{"compound": "hexagonal Co (101̄0) grown on tetragonal ZrO₂ (001), coincidence cell 2", "method": "r²SCAN+rVV10", "remark": "this method failed a lab check: work of separation", "work of separation per unit area [J/m²]": 1.38}
{"compound": "ScGe (010) grown on Ir₃Si₄ (100)", "method": "r²SCAN+rVV10", "work of separation per unit area [J/m²]": 2.66, "shortest nearest-neighbor distance across the interface [angstrom]": 2.43, "work function difference (ScGe minus Ir₃Si₄) [eV]": -2.05}
{"compound": "LaZn (110) grown on cubic CdS (110)", "method": "r²SCAN+rVV10", "remark": "this method failed a lab check: work of separation", "work of separation per unit area [J/m²]": 1.80}
{"compound": "Hf₃Al/a-ZrO₂ interface", "method": "DFT-r2SCAN", "remark": "a learned potential made the glass", "vacuum work function of the electrode cleaved from the insulator [eV]": 3.60, "work of separation with slabs frozen at the interface geometry [J/m²]": 4.15}
{"compound": "LiZnN (110) grown on KMgF₃ (110)", "method": "r²SCAN+rVV10", "work of separation per unit area [J/m²]": 0.770, "shortest nearest-neighbor distance across the interface [angstrom]": 1.89, "interface dipole potential [eV]": 0.924}
{"compound": "monolayer WSe₂ stacked on monolayer HfNBr", "method": "r²SCAN+rVV10 with HSE06 band edges", "conduction band offset ΔE_c (positive if lower in HfNBr) [eV]": 0.517}
{"compound": "ZnSnAs₂ (110)/Cs₂PtCl₆ (110) interface", "method": "r²SCAN+rVV10 with HSE06 band edges", "valence band offset ΔE_v (positive if lower in Cs₂PtCl₆) [eV]": 2.07, "conduction band offset ΔE_c (positive if lower in Cs₂PtCl₆) [eV]": -0.445}
{"compound": "R-3c LaAlO3(0001) on P42/mnm TiO2(101)", "method": "r²SCAN+rVV10 with HSE06 band edges", "valence band offset ΔE_v (positive if lower in TiO₂) [eV]": -0.629, "conduction band offset ΔE_c (positive if lower in TiO₂) [eV]": 1.24}